At the TPSS level, the (0 0 1) facet of galena (PbS) in Fm-3m, #225 (8.9 Å film) shows a calculated band gap of 1.0 eV. Measurements on bulk PbS (Fm-3m) find a band gap of 0.4 eV (298 K). At the LDA level, a 2D sheet of SnMgIBr5 shows a calculated band gap of 1.5 eV. At the HSE level, a sheet of In2SeS shows a calculated widest gap near the Fermi level of 2.732 eV and a calculated gap between filled and empty levels of 2.732 eV. According to revPBE+D3(BJ), Ca3SSe2 in P-6m2, #187 (remark: doubtful: it includes the strain energy of another functional's geometry) has a formation energy of -2.1 eV per atom. At the rVV10 level, a 2D sheet of Cd2AsPSe6 in R3, #146 (1 layer) shows a mean distance to the nearest neighbour of 2.410 Å, a height between the outermost atoms of 3.669 Å and a lattice constant a of 6.667 Å. According to TPSS, In-site Cd in BiInNi3 in P-6m2, #187 (1 in 6) (remark: doubtful: it includes the strain energy of another functional's geometry) has a substitution energy of 0.6 eV. At the PET-MAD-S 1.6 (machine-learned potential) level, the (11-20) facet of InAgSSe in R3m, #160 (3.8 Å film) shows a surface energy of 0.2 J/m². According to GGA-PBE, a neutral missing Ta atom in NbTaO5 in Pm, #6 (28-atom cell) (remark: doubtful: the moment doesn't fit the electron count, so bands are partly filled on this k-mesh) has a net spin moment of the cell of 4.614 μB and a largest spin moment on one atom of 0.873 μB.